When a film of Sc (0001) on scheelite-type CaMoO₄ (112) is calculated with r²SCAN+rVV10 (remark: the interface didn't stay intact; this method failed its lab check), the work of separation (WoS) is 3.70 J m⁻², the W_adh (upper limit 2 × metal surface energy) is 3.00 J m⁻² and the contact angle is 0 °.
We ran r²SCAN with hybrid band edges on a-Sc₀.₇Ga₀.₃O₁.₅/4H-SiC (remark: a learned potential made the glass) and found that its valence band offset (barrier for holes) is 2.11 eV.
When F-43m CuI(110) on F-43m GaSb(110) is calculated with HSE06 (remark: not checked against measurements), the valence-band offset (CuI minus GaSb) is -0.72 eV and the conduction-band offset (CuI minus GaSb) is 1.17 eV.
We ran r²SCAN+rVV10 on a LaScO₃ (100)/NiAl (110) junction (remark: an idealized interface; this method failed its lab check) and found that its inverse interfacial capacitance density including ionic relaxation is 0.8 m²/F and its ΔEOT (relaxed ions) is 0.3 Å.
We ran r²SCAN+rVV10 on a MgO (100)/Rh (100) junction (remark: this method missed its lab check) and found that its film k-value (static, out-of-plane) is 9.81.
When hexagonal Si₃N₄ (0001) on top of cubic C (111) is calculated with r²SCAN+rVV10 with HSE06 band edges, the valence-band offset (Si₃N₄ minus C) is -1.44 eV and the conduction-band offset (Si₃N₄ minus C) is -0.96 eV. As measured, the interface of C with Si3N4 has a valence band offset of 2.7 eV (C's edge is the higher, film, C is epitaxial graphene on 6H-SiC, XPS).
When the Ru₂Si/Si (001) contact, with interfacial Mo is calculated with r²SCAN with HSE06 band edges (remark: this method failed its lab check), the Schottky barrier height for electrons is 0.73 eV and the Schottky barrier height for holes is 0.39 eV.
We ran r²SCAN+rVV10 on P-31m Ta2N(0001) on R-3m PtTe(0001) and found that its work of interfacial separation is 2.34 J m⁻², its minimum atom–atom distance between film and substrate is 2.67 Å and its junction contact potential is 0.18 eV.
When a Ru₂Si (010)/SrBi₂O₄ (100) junction is calculated with r²SCAN+rVV10, the minimum atom–atom distance between film and substrate is 2.25 Å and the interface dipole barrier is 2.09 eV.
When the ScCu/H-terminated diamond (110) contact is calculated with r2SCAN, the energy per unit interface area is 0.46 J m⁻².
When Pmn21 WTe2(001) on Pnma BaCO3(001) is calculated with r²SCAN+rVV10, the minimum atom–atom distance between film and substrate is 3.47 Å and the interface dipole barrier is 0.68 eV.
When the ZrSi₂/Si (001) contact, with interfacial Er is calculated with r2SCAN, the energy per unit interface area is 0.42 J m⁻².